[HISS] orthorhombic InSBr in Pmn21, #31: calculated lowest direct bandgap = 3.186 eV
[AM05] L21 NbRu2Al, under uniaxial strain of +1% in the [111] direction: density of states N(E) averaged over approximately EF ± 0.2 eV = 0.082 states/eV per atom, strain energy per atom = 1.335 meV atom⁻¹, longitudinal stress in uniaxial tension (+) or compression (−) = 3.038 GPa